With r2SCAN+U, we obtain for F5 Fe1 Sr1 [#8] a shortest Fe–F distance of 1.86 Å and a shortest Sr–F distance of 2.40 Å.

Calculations on C7H11N3O3 [#2] with r2SCAN+rVV10 yield a shortest H–O distance of 0.98 Å, a shortest H–N distance of 1.04 Å, a shortest C–H distance of 1.08 Å, a shortest C–O distance of 1.27 Å and a shortest C–N distance of 1.34 Å.

Calculations on Al2 C1 Mn2 Y1 [#123] with r2SCAN yield a shortest Mn–C distance of 2.01 Å, a NN Al–Al separation of 2.52 Å and a shortest Y–C distance of 2.83 Å.

Calculations on Ag4 Ga4 Y3 [#71] with r2SCAN yield a NN Ga–Ga separation of 2.57 Å, a shortest Ag–Ga distance of 2.59 Å, a shortest Y–Ga distance of 3.12 Å and a shortest Y–Ag distance of 3.13 Å.

With r2SCAN, we obtain for In1 Pd2 Si1 [#14] a shortest Pd–Si distance of 2.43 Å and a shortest Pd–In distance of 2.73 Å.

Calculations on Ac1 K2 Nd1 O4 [#10] with r2SCAN yield a shortest Nd–O distance of 2.42 Å, a shortest Ac–O distance of 2.52 Å and a shortest K–O distance of 2.84 Å.

Calculations on Au1 Mg1 O6 Pt2 [#65] with r2SCAN yield a shortest Au–O distance of 1.99 Å, a shortest Pt–O distance of 2.04 Å and a shortest Mg–O distance of 2.21 Å.

Calculations on Ba2 N1 Nb1 O3 [#71] with r2SCAN yield a shortest Nb–O distance of 2.04 Å, a shortest Nb–N distance of 2.06 Å and a shortest Ba–O distance of 2.74 Å.

With r2SCAN, we obtain for Ca1 La1 Pt10 [#47] a NN Pt–Pt separation of 2.68 Å, a shortest Ca–Pt distance of 3.08 Å and a shortest La–Pt distance of 3.12 Å.

Calculations on NbWMo6 [P4/mmm] with r2SCAN yield a NN Mo–Mo separation of 2.74 Å, a shortest W–Mo distance of 2.74 Å and a shortest Nb–Mo distance of 2.75 Å.

With r2SCAN, we obtain for C2 N1 V6 [#162] a shortest V–N distance of 2.00 Å and a shortest V–C distance of 2.01 Å.

Calculations on Rb5TcO4F2 [Amm2] with r2SCAN yield a shortest Tc–O distance of 1.83 Å, a shortest Rb–O distance of 2.74 Å and a shortest Rb–F distance of 2.75 Å.

Calculations on Si6 Ta2 W1 [#21] with r2SCAN yield a NN Si–Si separation of 2.53 Å, a shortest W–Si distance of 2.57 Å and a shortest Ta–Si distance of 2.59 Å.

With r2SCAN+U, we obtain for Bi1 Ni2 O4 [#227] a shortest Ni–O distance of 2.07 Å and a shortest Bi–O distance of 2.13 Å.

With r2SCAN, we obtain for Ag2 Fe1 La8 [#12] a shortest La–Fe distance of 2.78 Å and a shortest La–Ag distance of 3.13 Å.

With r2SCAN, we obtain for Au8 La1 Ni4 [#139] a shortest Ni–Au distance of 2.63 Å and a shortest La–Au distance of 3.05 Å.

Calculations on Cr1 Ge3 Pt4 Sr2 [#115] with r2SCAN yield a shortest Pt–Ge distance of 2.50 Å, a shortest Cr–Pt distance of 2.57 Å and a shortest Sr–Pt distance of 3.29 Å.

Calculations on Ag2 Au4 Ba1 [#139] with r2SCAN yield a NN Ag–Ag separation of 2.75 Å, a NN Au–Au separation of 2.85 Å and a shortest Ba–Au distance of 3.18 Å.

Calculations on ordered Mg2.5Zn0.5Al [#63] with r2SCAN yield a shortest Zn–Al distance of 2.66 Å, a shortest Mg–Zn distance of 2.80 Å and a shortest Mg–Al distance of 2.93 Å.

Calculations on As4 Sc3 Y1 [#65] with r2SCAN yield a shortest Sc–As distance of 2.73 Å and a shortest Y–As distance of 2.84 Å.

With r2SCAN, we obtain for Ag1 La3 Sn1 [#12] a shortest La–Ag distance of 3.13 Å, a NN La–La separation of 3.25 Å and a shortest La–Sn distance of 3.30 Å.

Calculations on cubic zinc chloroborate boracite with r2SCAN yield a shortest B–O distance of 1.43 Å, a shortest Zn–O distance of 2.03 Å and a shortest Zn–Cl distance of 3.01 Å.

With r2SCAN, we obtain for LaPdCuAl5 [Imm2] a shortest Cu–Al distance of 2.36 Å, a shortest Pd–Al distance of 2.40 Å and a shortest La–Cu distance of 3.18 Å.

Calculations on Cu1 Mg3 Rh1 [#63] with r2SCAN yield a shortest Mg–Rh distance of 2.65 Å and a shortest Mg–Cu distance of 2.67 Å.